Hf2Pt3Si4 [P-3m1] was studied in PET-OMat-S (machine-learned potential), where its Voigt–Reuss–Hill shear modulus equals 26.86 GPa, its Hill Young's modulus EH equals 75.50 GPa, its single-crystal elastic constant C11 equals 168.6 GPa, its single-crystal elastic constant C12 equals 100.7 GPa, its single-crystal elastic constant C13 equals 120.7 GPa and its single-crystal elastic constant C33 equals 187.2 GPa. Within PBEsol, the uranium platinum antimonide UPtSb [P63/mmc, #194] is found to have a net spin moment of 0.75 Bohr magnetons per atom. Within r2SCAN, Nb4B2GeSe [P-6m2, #187] (on the lattice of Nb4B2SnSe) is found to have a theoretical VBM–CBM gap of 0.00 eV. Within mTASK, the tin zirconium lead oxide Sn2ZrPbO6 [P4mm, #99] (at 7.5 GPa) is found to have an electron effective mass m* of 0.33 mₑ. Within MACE-MPA-0 (machine-learned potential), RbCsH2Cl4 [I422, #97] is found to have a single-crystal elastic constant C44 of 2.40 GPa and a Voigt-Reuss-Hill Poisson ratio ν_VRH of 0.390. Within rev-vdW-DF2, TiBr2I2 [Cmmm] (+1.8% shear strain between [001] and [100]) is found to have an E_strain of 0.210 meV per atom and a shear stress of 0.117 GPa. Pd2Ni2GeSi [P4/mmm, #123] was studied in PBEsol, where its V/N equals 14.1 A^3/atom. HfZrAg intermetallic [P4/nmm, #129] was studied in r2SCAN, where its V/N equals 20.8 A^3/atom. Within PBEsol+D3(BJ), Li2MgSiS4 [Aem2, #39] (remark: doubtful: it includes the strain energy of another functional's geometry) is found to have an energy relative to the I-42m ordering of 158.2 meV per atom. Within r2SCAN, the tin mercury sulfide SnHg3S4 [P-43m, #215] (+2% biaxial strain in the (001) plane) is found to have a V/N of 28.0 A^3/atom. Co5Al2 intermetallic [R-3m, #166] was studied in SevenNet-0 (machine-learned potential), where its lowest zone-center optical phonon frequency (negative if imaginary) equals 133.7 1/cm. Within PBEsol, the strontium cadmium arsenide SrCd2As2 [P-3m1, #164] is found to have a Voigt–Reuss–Hill shear modulus of 31.06 GPa, a Hill Young's modulus EH of 78.08 GPa, a single-crystal elastic constant C11 of 106.5 GPa, a single-crystal elastic constant C12 of 35.04 GPa and a single-crystal elastic constant C13 of 29.37 GPa.